{"compound": "near-interface O vacancy with 2 N substituted for 2 O beside it, for amorphous HfO2 on amorphous In2O3", "system": "0.6 Å from interface 1 on the amorphous In2O3 side", "method": "TASK", "remark": "one site in one model; a metastable level in HSE06; the glass itself may hold the carrier; includes a wider rearrangement of the stack; an unsure charge correction; the same calculation in HSE06 missed its lab check", "(+6/+5) charge transition level above the VBM of amorphous In2O3 [eV]": 1.11}